When AcGa2 (space group P6/mmm, No. 191) is calculated with r2SCAN meta-GGA, the magnetic moment per atom is 0.00 μB/atom.
When K2ZnOsO6 (space group Fm-3m, No. 225) is calculated with r2SCAN meta-GGA, the magnetic moment per atom is 0.00 μB/atom.
When Rb2TlI3 (space group P-3m1, No. 164) is calculated with r2SCAN meta-GGA, the magnetic moment per atom is 0.00 μB/atom.
We ran r2SCAN+rVV10 on Ba4Pb3 (space group I-43d, No. 220) and found that its magnetic moment per atom is 0.00 μB/atom.
When SbAsP (space group P-3m1, No. 164) is calculated with r2SCAN meta-GGA, the magnetic moment per atom is 0.00 μB/atom.
We ran r2SCAN meta-GGA on LiCdBS3 (space group P1, No. 1) and found that its magnetic moment per atom is 0.00 μB/atom.
When SnAsTe (space group P-3m1, No. 164) is calculated with vdW-DF3-opt2, the magnetic moment per atom is 0.00 μB/atom.
When Lu2SnTe4 (space group Fd-3m, No. 227) is calculated with r2SCAN+rVV10, the magnetic moment per atom is 0.00 μB/atom.
When NaAg5As (space group P4/nmm, No. 129) is calculated with r2SCAN+rVV10, the magnetic moment per atom is 0.00 μB/atom.
When Li2CuAl (space group P4_2/mmc, No. 131) is calculated with r2SCAN+rVV10, the magnetic moment per atom is 0.00 μB/atom.
We ran r2SCAN meta-GGA on ZnGa2P3H3Se (space group Cmc2_1, No. 36) and found that its magnetic moment per atom is 0.00 μB/atom.
We ran DFT (PBEsol) on ZrNiSiH (space group P-6m2, No. 187) and found that its magnetic moment per atom is 0.00 μB/atom.
When MnCrTe2Cl (space group R3m, No. 160) is calculated with r2SCAN+rVV10 (remark: the magnetic order is undecided), the magnetic moment per atom is 1.60 μB/atom.
We ran r2SCAN meta-GGA on Ti3S4 (space group P63/m) and found that its magnetic moment per atom is 0.00 μB/atom.
When LiIr2Zn (space group P-6m2, No. 187) is calculated with r2SCAN meta-GGA, the magnetic moment per atom is 0.00 μB/atom.
We ran r2SCAN+rVV10 on Na3IrF6 (space group R-3) and found that its magnetic moment per atom is 0.00 μB/atom.
We ran r2SCAN meta-GGA on Zr2CdZnAl4 (space group P4/mmm) and found that its magnetic moment per atom is 0.00 μB/atom.
We ran r2SCAN+rVV10 on Zr2S (space group P-3m1) and found that its magnetic moment per atom is 0.00 μB/atom.
We ran HSE06 hybrid DFT on TaSbO4 (space group C2/c, No. 15) and found that its magnetic moment per atom is 0.00 μB/atom.
When lithium perrhenate (space group Fd-3m, No. 227) is calculated with r2SCAN meta-GGA, the magnetic moment per atom is 0.00 μB/atom.
We ran DFT (PBEsol) on Cu3InS4 (space group P-4m2, No. 115) and found that its magnetic moment per atom is 0.00 μB/atom.
We ran DFT (PBEsol) on SrIn3 (space group Pm-3m) and found that its magnetic moment per atom is 0.00 μB/atom.
We ran r2SCAN meta-GGA on DySbOS2 (space group Pmn2_1, No. 31) (remark: 4f moments left out) and found that its magnetic moment per atom is 0.00 μB/atom.
We ran r2SCAN meta-GGA on LiZr3C2O2 (space group R-3m, No. 166) and found that its magnetic moment per atom is 0.00 μB/atom.
We ran r2SCAN meta-GGA on Ca4GeN4 (space group P2_1/c, No. 14) and found that its magnetic moment per atom is 0.00 μB/atom.
We ran r2SCAN meta-GGA on LiTaOF4 (space group C2, No. 5) and found that its magnetic moment per atom is 0.00 μB/atom.
When Sm2ThAlC (space group P4/mmm, No. 123) is calculated with r2SCAN meta-GGA (remark: 4f moments left out), the magnetic moment per atom is 0.00 μB/atom.
We ran r2SCAN+rVV10 on NaNbO2F2 (space group P2_1/c, No. 14) and found that its magnetic moment per atom is 0.00 μB/atom.
We ran r2SCAN meta-GGA on TaCuB4 (space group Amm2, No. 38) and found that its magnetic moment per atom is 0.00 μB/atom.
When SbAsF6 (space group Pm, No. 6) is calculated with r2SCAN meta-GGA, the magnetic moment per atom is 0.00 μB/atom.
We ran r2SCAN+rVV10 on MoTcTe2 (space group P-6) (remark: the magnetic order is undecided) and found that its magnetic moment per atom is 0.00 μB/atom.
We ran r2SCAN+rVV10 on strontium nitride hydride (space group R-3m, No. 166) and found that its magnetic moment per atom is 0.00 μB/atom.